Crystal  Space group  System  Functional  Remark  Result
trigonal IrPd  P-3m1  2 + 2 superlattice  MS2  doubtful: it includes the strain energy of another functional's geometry  formation energy 0.1 eV per atom
HgZnSeTe  R3m  -  Stillinger-Weber (force field)  -  volume 28 Å³ per atom